First-principles data

MgAs₂O₄ in P4₂/mbc | r²SCAN with the gap of HSE06, with independent particles | k_film(248 nm) 0.28 | n (film, λ = 248 nm) 2.40
orthorhombic CoNdO₃ | r²SCAN with the gap of HSE06, with independent particles | k_film(248 nm) 0.92 | n (film, λ = 248 nm) 2.25
Pd₇Mn₃ in C2/m | r²SCAN, with independent particles | k_film(248 nm) 2.21 | n (film, λ = 248 nm) 1.29
InAs₄Te₇ in P-3m1 | r²SCAN+rVV10, with independent particles | k_film(248 nm) 1.91 | n (film, λ = 248 nm) 0.65
ScBiTe₂ in R-3m | r²SCAN+rVV10, with independent particles | k_film(248 nm) 1.84 | n (film, λ = 248 nm) 1.76
Sc3ZrN4 in Cmmm | r²SCAN, with independent particles | k_film(248 nm) 1.10 | n (film, λ = 248 nm) 2.59
Co₅Fe₂Si in Pbam | r²SCAN, with independent particles | k_film(248 nm) 2.03 | n (film, λ = 248 nm) 1.45
Pd₄GeSb in Pnma | r²SCAN, with independent particles | k_film(248 nm) 1.95 | n (film, λ = 248 nm) 1.85
orthorhombic Ni₃As₂O₈ | r²SCAN+U with the gap of HSE06, with independent particles | k_film(248 nm) 0.05 | n (film, λ = 248 nm) 2.37
brownmillerite-type GaMnCa₂O₅ in Pnma | r²SCAN, with independent particles | k_film(248 nm) 0.65 | n (film, λ = 248 nm) 2.18
V₄Zn₂O₉ in P-1 | r²SCAN+U with the gap of HSE06, with independent particles | k_film(248 nm) 0.82 | n (film, λ = 248 nm) 2.51
FeScGe in P-62m | r²SCAN, with independent particles | k_film(248 nm) 2.16 | n (film, λ = 248 nm) 2.21